{"compound": "orthorhombic BiInAg", "space_group": "Imm2", "system": "on the lattice of AgInSn", "method": "GGA-PBEsol", "density of states within about 0.2 eV of the Fermi energy [states/eV per atom]": 0.461, "Fermi velocity averaged over the Fermi surface [10⁵ m/s]": 9.211, "direction-averaged ω_p [eV]": 8.154, "orientationally averaged ρλ figure of merit [10⁻¹⁶ Ω m²]": 9.037}
{"compound": "niobium disulfide", "system": "two-dimensional structure, -3% biaxial strain in its plane", "method": "GFN1-xTB (tight binding)", "density of states within about 0.2 eV of the Fermi energy [states/eV per atom]": 1.058, "ΔE vs. the undeformed cell [meV/atom]": 8.746, "average in-plane stress σ_2D (+ tensile, − compressive) [N/m]": -1.759}
{"compound": "Nb3Se2S4", "system": "two-dimensional structure", "method": "GGA-PBE", "density of states within about 0.2 eV of the Fermi energy [states/eV per atom]": 0.894, "in-plane ⟨Y_2D⟩ [N/m]": 86.75}
{"compound": "orthorhombic Sn3Co2Fe", "space_group": "Cmmm", "method": "LDA", "density of states within about 0.2 eV of the Fermi energy [states/eV per atom]": 1.086, "DOS spin polarization near E_F [%]": -63.58, "largest local magnetic moment (spin contribution) [μB]": 1.230}
{"compound": "orthorhombic Ni3CoHf2Si4", "space_group": "C222", "system": "-3% uniaxial strain along [100], other dimensions held", "method": "GGA-PBEsol", "density of states within about 0.2 eV of the Fermi energy [states/eV per atom]": 0.574, "DOS spin polarization near E_F [%]": 6.74, "largest local magnetic moment (spin contribution) [μB]": 0.319, "uniaxial stress (tension positive) [GPa]": -10.27}
{"compound": "cubic Au2Na", "space_group": "Fd-3m", "system": "at 5 GPa", "method": "GGA-PBEsol", "remark": "doubtful", "density of states within about 0.2 eV of the Fermi energy [states/eV per atom]": 0.218}
{"compound": "alpha-tin", "method": "PBEsol+D3(BJ)", "remark": "doubtful", "density of states within about 0.2 eV of the Fermi energy [states/eV per atom]": 0.066}
{"compound": "cubic ScSi3", "space_group": "Pm-3m", "system": "on the lattice of ScGa3", "method": "GGA-PBE", "remark": "doubtful", "density of states within about 0.2 eV of the Fermi energy [states/eV per atom]": 0.471, "Fermi velocity averaged over the Fermi surface [10⁵ m/s]": 6.941}
{"compound": "orthorhombic Sn8AuPd", "space_group": "C222", "system": "-2.25% biaxial strain in the (001) plane, other dimensions held", "method": "rSCAN", "density of states within about 0.2 eV of the Fermi energy [states/eV per atom]": 0.337}
{"compound": "NiAs-type SnPt", "space_group": "P63/mmc", "method": "r²SCAN", "density of states within about 0.2 eV of the Fermi energy [states/eV per atom]": 0.349, "Fermi velocity averaged over the Fermi surface [10⁵ m/s]": 10.16}
{"compound": "trigonal ordered Hf0.5Zr0.5N", "space_group": "P-3m1", "system": "+1.5% uniaxial strain along [11-20], other dimensions held", "method": "LDA", "density of states within about 0.2 eV of the Fermi energy [states/eV per atom]": 0.272, "ΔE vs. the undeformed cell [meV/atom]": 4.084, "uniaxial stress (tension positive) [GPa]": 7.938}
{"compound": "monoclinic PtVSe4", "space_group": "P2/m", "method": "PBE+D3(BJ)", "density of states within about 0.2 eV of the Fermi energy [states/eV per atom]": 0.500, "DOS spin polarization near E_F [%]": 59.67, "largest local magnetic moment (spin contribution) [μB]": 1.340}
{"compound": "tetragonal Zr2NS", "space_group": "P4/mmm", "method": "PBE+rVV10L", "density of states within about 0.2 eV of the Fermi energy [states/eV per atom]": 0.544, "Fermi velocity averaged over the Fermi surface [10⁵ m/s]": 7.823}
{"compound": "blue gold (In2Au)", "system": "-0.5% biaxial strain in the (001) plane", "method": "LDA", "density of states within about 0.2 eV of the Fermi energy [states/eV per atom]": 0.345, "Fermi velocity averaged over the Fermi surface [10⁵ m/s]": 11.29}
{"compound": "hexagonal dimanganese phosphide", "space_group": "P-62m", "system": "no spin", "method": "r²SCAN", "density of states within about 0.2 eV of the Fermi energy [states/eV per atom]": 1.082}
{"compound": "L12 MnPd3", "space_group": "Pm-3m", "method": "GGA-PBE", "density of states within about 0.2 eV of the Fermi energy [states/eV per atom]": 0.901, "Fermi velocity averaged over the Fermi surface [10⁵ m/s]": 3.438, "DOS spin polarization near E_F [%]": -13.06, "largest local magnetic moment (spin contribution) [μB]": 3.861, "experiment": "MnPd3 (tetragonal, I4/mmm): ordered moment = 4.1 μB (for Mn, 77 K)"}